crystal	space group	system	method	remark	result
SiH2CH3_ad on the Si-terminated (112) facet of tetragonal WSi2 in the presence of 14.5 preadsorbed silicon atoms per nm²	-	1.24 nm² cell	rev-vdW-DF2	this method missed its lab check on clean surfaces; the search may have missed a lower arrangement of the layer	energy of formation from CH4(g), SiH4(g) and H2(g) -0.72 eV
clean alpha-Al2O3 (0001)	-	ordered monolayer of the carboxylic acid C7HF5O2 (R-COOH → RCOO* + H*, R = pentafluorophenyl, H* on a surface anion), 3.41 molecules per nm², 2 per cell	optB88-vdW on rev-vdW-DF2 geometries	this kind of calculation missed its lab check; such changes were mostly too negative	WF shift vs. uncoated substrate (flat-band vacuum-level step) 0.08 eV
m-HfO2	-	defect pair of Sr substituting for Hf and F substituting for O (Sr_Hf–F_O), charge 0, spin 1/2, on the O site with 3 Hf at a mean 2.08 Å, about C1 symmetry, nucleus: Hf with 7 O at 2.02 to 2.43 Å, 2.03 Å from the atom with the most spin	HSE06 hybrid DFT	this charge is never the stable one; the isotropic part lacks core polarization	isotropic hyperfine coupling constant of ¹⁷⁷Hf -24.6 MHz; axial part (A∥ − A_iso)/2 of the ¹⁷⁷Hf hyperfine tensor -0.93 MHz
non-crystalline In-Ga oxide of metal composition In:Ga = 2:1	-	In atom (bonded to 6 O; 2.83 Å from the defect) at an O vacancy holding two H (charge +2; as one H on metal and a hydroxyl; the missing O was bonded to 1 In and 2 Ga; nearest metals Ga at 1.8 Å, Ga at 2.0 Å, In at 2.6 Å, In at 3.3 Å and In at 3.3 Å)	r2SCAN meta-GGA	not checked against measurements; a learned potential made the glass; includes a lasting rearrangement of the glass; without the cell's charged background, about 0.2 eV higher per unit of positive charge; with the core hole its sign may differ	initial-state In 1s binding energy relative to the average for indium in the defect-free film 0.43 eV; initial-state contribution to the In 1s binding energy shift, referenced to the same atom with no defect present 0.15 eV
amorphous SiO2 with 1.4 free OH per nm²	-	one impact of a neutral 50 eV Ar atom, incident at 75° from the normal, on a line that passes 1.09 Å from O 0.7 Å below the top and 0.87 Å from Si 1.7 Å below the top, slab at 0 K	PBEsol on r2SCAN geometries	not checked against measurements; one trajectory, not a mean; a learned potential made the glass	energy of the relaxed post-impact slab and all outgoing species at rest, relative to the initial slab plus the isolated projectile 2.14 eV
3C-GaP	-	Ag substituting for Ga (Ag_Ga), in its lowest form at each charge	HSE06 hybrid DFT	not checked against measurements	relaxation volume for q = -2, EF at the VBM 5.3 Å3; relaxation volume (charge state -2, electron reservoir at the CBM) 11.7 Å3; linear strain dependence of the formation energy under in-plane biaxial tension on (001), defect charge -2, Fermi level pinned at the valence band edge -33 meV/%; dE_f/dε (uniaxial stress ∥ [110], tensile ε > 0, q = -2, EF = E_VBM) -16 meV/%
TaN	P-6m2	Sc substituting for Ta (Sc_Ta)	r2SCAN meta-GGA	-	Sc Bader charge 1.60 e; magnetic moment on the Sc atom 0 μ_B; d_min(Sc-N) 2.27 Å; d_min(Sc-Ta) 2.87 Å
ligand-exchange pathway from ScCl3 + In(CH3)3 to Sc(CH3)Cl2 + In(CH3)2Cl in the gas phase	-	-	collision-limit rate theory on ωB97M-V//ωB97X-D3(BJ)	not checked against measurements; no saddle was found, and the real rate may be far lower; the pair may be trapped as a complex	log10 of an upper bound on the high-pressure-limit rate coefficient in cm³ molecule⁻¹ s⁻¹ at 100 °C -16.2; log10 of an upper bound on the high-pressure-limit rate coefficient in cm³ molecule⁻¹ s⁻¹ at 200 °C -14.6; log10 of an upper bound on the high-pressure-limit rate coefficient in cm³ molecule⁻¹ s⁻¹ at 300 °C -13.5; log10 of an upper bound on the high-pressure-limit rate coefficient in cm³ molecule⁻¹ s⁻¹ at 400 °C -12.7